C8H10N4O4 (P-1); r²SCAN+rVV10 shifted to the HSE06 gap; refractive index at 589 nm in a direction 62° from the b axis: 1.50; refractive index at 589 nm in a direction 33° from the b axis: 1.87; principal index of refraction at λ = 589 nm with vibration direction 28° from c: 2.11
Zr-Ni-Zn compound ZrNiZn2 (F-43m, cubic); DFT-r2SCAN; interband ε_2 averaged over 800–2500 nm: 36